compound	symmetry	case	functional	remark	result
monoclinic ordered SnS0.75Se0.25Te	Cm, monoclinic	-	OFR2	-	DOS near EF (about ±0.4 eV) 0.365 states/eV per atom
orthorhombic Ge2 W1(100) surface	Pnma, orthorhombic	6.4 Å film	PET-OMat-S (machine-learned potential)	-	E_surf 1.53 J/m^2
tetragonal Au4 Bi1 Pd4	I4/mmm, tetragonal	-	PBEsol	-	min. optical phonon freq. at Γ (imag. as negative) 66.14 cm-1
orthorhombic ordered In0.125Ga0.875P	Amm2, orthorhombic	Se at the P position (site 3 of 4), 1 in 16	HSE06	doubtful: it includes the strain energy of another functional's geometry	substitutional energy 1.03 eV
monoclinic Al1 Ca1 F1 O4 Si1	C2/c, monoclinic	Ge at the Al position, 1 in 6	r²SCAN+rVV10	-	total spin magnetic moment of the cell 1 Bohr magnetons; largest atomic spin magnetic moment 0.302 Bohr magnetons
tetragonal Ca2 N2 Ni1	I4/mmm, tetragonal	-	HSE06	-	calculated largest gap near EF 2.465 eV; calculated HOMO-LUMO gap 2.465 eV; largest atomic spin magnetic moment 1.320 Bohr magnetons
Ti2ZrMoTe8	-	neutral Ti vacancy in a sheet, 24-atom cell	PBEsol+DMFT	not the ground state	maximum PM-phase persistent d-shell moment 0.835 Bohr magnetons; largest instantaneous d-shell magnetic moment 2.021 Bohr magnetons
Zr2CoSi	Pmc21	(010) surface, 15.9 Å film	PBEsol	-	E_surf 2.17 J/m^2